| Crystal | System | Functional | Remark | Interface distance d from the film's terminal cations to the electrode's first atomic layer [Å] | Rumpling of the electrode's first atomic plane [Å] | Bader charge per unit area of the electrode half nearer the interface [e/nm²] | Average net charge on the film's outermost oxygen atoms from Bader analysis [e] | Maximum protrusion of film oxygen beyond the film's outermost cations [Å] |
|---|---|---|---|---|---|---|---|---|
| shorted metal-ferroelectric-metal structure of Pca2_1 Hf0.5Zr0.5O2(111) with Ru(0001) as top and bottom electrodes | 6 cation planes thick, ordered alloy, at -1% biaxial strain, hcp Ru strained to fit the film, abrupt single-domain model, polarization counted from cubic fluorite, at the interface that the polarization points away from | r2SCAN+rVV10 | not checked against measurements | 2.93 | 0.15 | 1.44 | -1.25 | 1.00 |